1. monoclinic ZrO2 in P21/c, Ge on Zr's site next to Sc on Zr's site, charge 0, spin 1/2, about C1 symmetry, nucleus: Zr with 7 O at 2.04 to 2.29 Å, 6.73 Å from the atom with the most spin: hybrid DFT (HSE06) (remark: a lower, rearranged state exists; the isotropic part is numerically unsure by about 3 MHz; the isotropic part lacks core polarization) smallest-magnitude principal value of the ⁹¹Zr hyperfine tensor -0.86 MHz, ⁹¹Zr principal hyperfine coupling constant of intermediate magnitude -0.88 MHz, zirconium-91 principal hyperfine coupling (largest in magnitude) -1.55 MHz